bare Co(0001) surface, Mo atom (in Cl3Mo; bonded to 3 Cl, and to 2 Co of the surface) of the adsorbed product of the step MoCl4* → MoCl3* + Cl* (earlier: MoCl5 dissociates at its bond to Cl), coverage 1.19 per nm²; PBEsol ΔSCF on r2SCAN+rVV10 geometries (remark: not checked against measurements; the product may have lower forms; about the mean of a spin-split line; less sure for a transition metal in a compound); Mo 3d5/2 core-level shift vs. Mo bonded to 6 C in gaseous molybdenum hexacarbonyl (adsorbate-free surface work function added) -1.27 eV
gaseous CF3C; ωB97M-V//ωB97X-D3(BJ) (remark: not checked against measurements); electron affinity E(optimized neutral) − E(optimized anion) 2.56 eV
Pt_Nb defect 4.1 Å beneath the Si-terminated (10-12) surface of NbSi2; RPBE on rescaled rev-vdW-DF2 geometries (remark: the same calculation in rev-vdW-DF2 missed its lab check on pure metals); energy to replace one niobium atom with platinum using the elemental solids as reservoirs 1.44 eV
transformation of surface-bound MoO2(NH2)Br2 into surface-bound MoO2(HBr)(NH)Br on the Mo/N-terminated (001) facet of β-phase Mo2N; r2SCAN+rVV10//rev-vdW-DF2 (remark: this method puts whole depositions too far uphill); reaction energy for separately adsorbed reactants and products 1.73 eV
gaseous W(C8H10NO)2O2 (C8H10NO has SMILES CC(C)([O-])c1ccccn1), from the crystal with space group Pbca, 8 formula units per primitive cell; rev-vdW-DF2; μ 10.18 D; d_avg(W–O) 1.855 angstrom; d_avg(W–N) 2.383 angstrom
non-crystalline In–Ga–Zn oxide with [In]:[Ga]:[Zn] = 3:1:1, O atom (bonded to 4 In; 3.12 Å from the defect) at an O vacancy holding two H (charge 0; as two H on metals; the missing O was bonded to 3 In; nearest metals In at 2.0 Å, In at 2.2 Å, In at 2.5 Å, Zn at 2.6 Å and In at 3.6 Å); r2SCAN (remark: such values missed their lab check; a learned potential made the glass); ¹⁷O quadrupolar coupling constant C_Q 3.87 MHz; quadrupole asymmetry parameter η 0.59
IGZO (space group P2/m, monoclinic), Ga–vacancy complex (Ga_Zn–Vac_O), with its cations ordered, on the O site with 2 Ga + 2 Zn neighbours at a mean 1.99 Å, net spin 1 μB at charge +2 and 0 μB at charge +1, in a metastable form at charge +2; HSE06 (remark: one charge is never the lowest (negative U); the pair isn't bound at some charges); mass-weighted structural difference ΔQ = (Σ mi ΔR_i²)^½ between charge states +2 and +1 4.77 amu^½ Å; peak atomic displacement for the +2/+1 charge-state pair 0.29 angstrom
(110)-oriented γ-TiAl with Al(N(CH3)2)3F adsorbed on its Al-terminated surface; rev-vdW-DF2; sum of net atomic Bader charges over the adsorbate -1.15 e; Δφ on adsorption at 1.83 nm² per adsorbate -0.42 eV; upper end of the adsorbate's harmonic vibrational spectrum 3067 cm^-1
the gas-phase dissociation TaF2 → TaF + F; CCSD(T)//ωB97X-D3(BJ) (remark: not checked against measurements; a ground state's spin is unsure; spin-contaminated); D_0 6.45 eV
Mo self-diffusion along the Σ3 (110) twist grain boundary in bcc Mo; PBEsol (remark: the same calculation in r2SCAN missed its lab check); VFE of Mo 2.68 eV; E^f_SIA (Mo) 6.62 eV
gas-phase ion-pair formation e⁻ + AlH(NHtBu) → Al(NHtBu)⁺ + H⁻ + e⁻; ωB97M-V//ωB97X-D3(BJ) (remark: not checked against measurements); thermodynamic threshold energy at 0 K 8.72 eV
molybdenum substituted on the Cu sublattice at the symmetric (101)[010] tilt grain boundary in θ-CuAl2, 4.34 solute atoms per nm²; LAK + Landauer transport (remark: the same calculation in r2SCAN missed its lab check on pure metals' clean boundaries; a lower structure of the clean boundary exists; the solute changed the boundary's structure; may not be converged); solute contribution to the specific grain boundary resistance 2.04 fΩ m²; area-normalized resistance 2.72 fΩ m²; mean electron reflectance 72.2 %; Landauer conductance per unit area 0.2657 ×10¹⁵ S/m²